Formula, System, Functional, Remark, "Energy of removal at the most favourable site found, using surface ligands where any are needed [eV]"
"S-adsorbed Ge(100) (θ = 0.8 S/nm², clean starting surface: p(2×2), buckled dimers)", "removal of one surface atom as GeS(g), 1.28 nm^2 surface supercell", r2SCAN+rVV10, not checked against measurements; an upper bound, 3.44